{"compound": "orthorhombic Li2TaO3", "space_group": "Immm", "method": "DFT-r2SCAN", "volume [Å³ per atom]": 9.1}
{"compound": "tetragonal BiGa2S4", "space_group": "P4/nnc", "method": "r²SCAN+rVV10", "electrons' least distance to the next band, among the states near their edge [eV]": 0.00, "electron mass in the lightest direction [mₑ]": 1.88, "electron mass in the heaviest direction [mₑ]": 3.68, "distance from the electrons' edge to the other spin's [eV]": 0.00, "electrons' distance to the next band at their edge [eV]": 0.15, "holes' least distance to the next band, among the states near their edge [eV]": 0.00}
{"compound": "orthorhombic K2MgS2", "space_group": "Ibam", "method": "DFT-r2SCAN", "volume [Å³ per atom]": 27.6}
{"compound": "tetragonal Ir3InGa2", "space_group": "P4/mmm", "method": "DFT-r2SCAN", "density [g/cm³]": 15.51, "energy above competing phases [meV/atom]": 14, "cohesive energy [eV/atom]": 5.27, "states at Fermi level [per eV per atom]": 0.29}
{"compound": "tetragonal In3GaSb4 (1 0 2)", "space_group": "I-42m", "method": "DFT-r2SCAN", "remark": "on (102), C next to Ga, H to Ga and Sb", "barrier to splitting adsorbed CH4 in r2SCAN [eV]": 1.96, "barrier to splitting gaseous CH4 in r2SCAN [eV]": 1.867, "transition-state energy for splitting CH4 in r2SCAN [eV]": 1.87}
{"compound": "tetragonal MgZn3Se4", "space_group": "I-42m", "method": "DFT-HSE06", "calculated band gap [eV]": 2.74}
{"compound": "Li2ZrTeO6", "space_group": "R3", "method": "G0W0 with the Bethe-Salpeter equation (from r²SCAN)", "remark": "estimated for the indirect exciton, with the direct one at 5.00 eV", "calculated optical gap by G0W0 and the Bethe-Salpeter equation [eV]": 4.65, "observed": "band gap = 4.06 eV"}
{"compound": "orthorhombic Y6Cu2Ag", "space_group": "Immm", "method": "DFT-r2SCAN", "magnetic moment [μB per atom]": 0.00}
{"compound": "orthorhombic Cu3GeO4", "space_group": "Pmn21", "method": "r²SCAN+rVV10", "formation energy [eV per atom]": -0.98}
{"compound": "triclinic Li7Mn16O32", "space_group": "P1", "method": "r²SCAN+U", "shear modulus [GPa]": 66, "Young's modulus [GPa]": 168}
{"compound": "La(HCO2)3", "space_group": "R3m", "method": "evGW0", "calculated band gap [eV]": 8.77}
{"compound": "tetragonal La2Zn7Ga", "space_group": "P4mm", "method": "DFT-r2SCAN", "volume [Å³ per atom]": 19.4}